Calculated properties

gaseous IrO(OH), name: hydroxooxoiridium by ωB97M-V//ωB97X-D3(BJ) (remark: not checked against measurements; spin-contaminated) => VDE of the anion 2.35 eV
H-covered Si0.75Ge0.25(001)-2×1, reaction H* + H* → H2(g) (recombinative desorption) at the two atoms of one dimer (Si-H and Si-H), lateral cell area of 2.41 nm² by transition-state theory on ωB97M-V//r²SCAN+rVV10 (remark: r2SCAN+rVV10 missed its lab check on barriers; one random arrangement of the alloy) => log10 of the rate constant in s⁻¹ at 400 °C -7.9, log10 of the rate constant in s⁻¹ at 600 °C -3.0, log10 of the rate constant in s⁻¹ at 800 °C 0.1, log10 of the rate constant in s⁻¹ at 1000 °C 2.2
amorphous form of InGaZnO4, O atom (of a hydroxyl; neighbours Zn at 2.04 Å (which has 4 O), In at 2.29 Å (6 O), In at 2.45 Å (6 O); H at 0.986 Å; 0.99 Å from the defect) at interstitial H (charge -1; as a hydroxyl; nearest metals Zn at 2.4 Å, Ga at 2.7 Å, In at 2.8 Å, In at 2.9 Å and Zn at 3.3 Å) by r²SCAN ΔSCF (remark: a learned potential made the glass; metals trap two of the electrons, and in HSE06 such forms are almost never as stable as charge +1; includes a lasting rearrangement of the glass; without the cell's charged background, about 0.2 eV higher per unit of positive charge) => EB(O 1s) − ⟨EB(O 1s, defect-free film)⟩ 0.80 eV
the gas-phase reaction MoO2Br2 + SiF(OH)(OSiH3)2 → MoO2(OSiF(OSiH3)2)Br + HBr, second reactant: a molecular model of a silanol beside a fluoride; surface modeled: silica by ωB97X-D3(BJ) => r_Mo–O (new bond in product 1) 1.85 angstrom, Mayer bond order of the new Mo-O bond in the first product 0.87, q_Hirshfeld(Mo) in product 1 0.93 e, r_H–Br (new bond in product 2) 1.42 angstrom, MBO of the newly formed H–Br bond in product 2 0.99
amorphous In-Ga-Zn oxide (In:Ga:Zn = 1:3:2), In atom (bonded to 5 O at 2.03 to 2.40 Å), defect-free, quenched sample 1 by r²SCAN with semicore states (remark: such values missed their lab check, which had only other elements; a learned potential made the glass) => indium-115 quadrupolar coupling C_Q -287 MHz
ScAl7N8 (space group Cm), C atom occupying a N lattice site, ordered alloy, 4b site with 3 Al and 1 Sc nearest neighbors at an average distance of 1.91 Å by r²SCAN => carbon Bader net charge at a total defect charge of +5 0.41 e, carbon Bader net charge at a total defect charge of +4 -0.22 e, carbon Bader net charge at a total defect charge of +3 -0.80 e, carbon Bader net charge at a total defect charge of 0 -2.29 e, carbon Bader net charge at a total defect charge of -1 -2.81 e
the gas-phase ligand exchange MoO2I2 + Si2H6 → MoH(O)2I + SiH3SiH2I by PW6B95-D3(BJ)//ωB97X-D3(BJ) (remark: not checked against measurements) => enthalpy barrier at 298 K with respect to the free reactants on the singlet potential energy surface 101.9 kJ mol⁻¹
SrIrIn2 (space group Cmcm), crystal structure from r2SCAN, cell edges a, c, b in order of increasing length by GGA-PBEsol => ballistic conductance per unit area across the (001) plane 0.449 ×10¹⁵ S/m², ballistic conductance per unit area across the (100) plane 0.513 ×10¹⁵ S/m², ballistic conductance per unit area across the (010) plane 0.267 ×10¹⁵ S/m², ballistic conductance per unit area across the (110) plane 0.491 ×10¹⁵ S/m², ballistic conductance per unit area across the (101) plane 0.501 ×10¹⁵ S/m², ballistic conductance per unit area across the (011) plane 0.417 ×10¹⁵ S/m²